DFT results

crystal, symmetry, method, ΔH_mix relative to TiNb2Mo4Al (R-3m) and TiNb2Mo4Ag (R-3m) [meV atom⁻¹]
Ti2Nb4Mo8AlAg, No. 12, r2SCAN meta-GGA, -4.198